First-principles data

According to HSE06+D3, monoclinic benzene (C6H6) in P21/c, monoclinic (biaxially strained by -3% in the (001) plane) has a longest distance from C to its first shell of neighbours of 1.083 Å and a strain normal to the (001) plane of 3.489 %.

At the optPBE-vdW level, IrCo5Ag2 in Amm2, orthorhombic (uniaxially strained by +1% along [001]) shows a net moment of 1.2 μB per atom.

According to PBEsol, TaIrCoZn in F-43m, cubic has an energy of formation of -0.4 eV per atom.

According to r²SCAN, InAl2B2As5 in P1 (P1 order with 63% unlike pairs) has a mean electron mass of 0.38 electron masses.

According to HSE06, Au8Ag in I4/mmm, tetragonal (under uniaxial strain of +1% in the [110] direction, other dimensions fixed) (remark: doubtful) has a density of states within about 0.2 eV of the Fermi level of 0.238 states/eV per atom.

At the LDA level, Cu3Se2 in R32, rhombohedral (biaxially strained by +3.6% in the (0001) plane) shows a density of states within about 0.2 eV of the Fermi level of 0.668 states/eV per atom.

At the HSE06+D3 level, N in P63/mmc, hexagonal (at 0.5 gigapascals) shows an onset of strong absorption (10 per μm) of 10.03 eV, a reflectance at 589 nm of 2.393 %, a refractive index at 589 nm of 1.366, an extinction coefficient at 589 nm of 0.000, a refractive index at 193 nm of 1.444 and an extinction coefficient at 193 nm of 0.000. Experimentally, N2 (solid) at ambient pressure has a refractive index of 1.22 (4 K).

According to HSE06, MgCdZn4S6 in Cm has an energy of formation of -1.0 eV per atom.

According to PBEsol, ZnSnP14 in Pnma, orthorhombic (uniaxially strained by -1.5% along [010]) has a volume of 19 Å³ per atom.

According to HSE03, TiCrN in P4/nmm, tetragonal has a lowest optical phonon at the zone centre (negative if imaginary) of 188.9 cm⁻¹.

At the SCAN+rVV10 level, TiMo2SSe5 in P3m1 (remark: doubtful) shows a density of states within about 0.2 eV of the Fermi level of 0.433 states/eV per atom.

At the SCAN level, LaYSi2O7 in C2/c, monoclinic (C2 atomic arrangement with 33% mixed pairs) (remark: doubtful: it includes the strain energy of another functional's geometry) shows an energy of formation of -3.5 eV per atom.

According to HSE06, Rb2ZrClBr5 in I4mm, tetragonal has a calculated smallest direct gap of 3.958 eV and a median energy of the optical transitions of 9.096 eV.

According to r2SCAN+D3(BJ), CN6O in Pnma, orthorhombic (biaxially strained by +2.25% in the (001) plane) (remark: doubtful) has a hole mass (harmonic mean over directions) of 3.503 m_e.

At the r²SCAN level, PtPdNiGa in Pmmm, orthorhombic (remark: doubtful: two programs disagree under PBEsol) shows a refractive index at 193 nm of 1.639.

At the r²SCAN level, Mg2Ge2BiSb3 in C2, monoclinic shows a mean electron mass of 0.04 electron masses.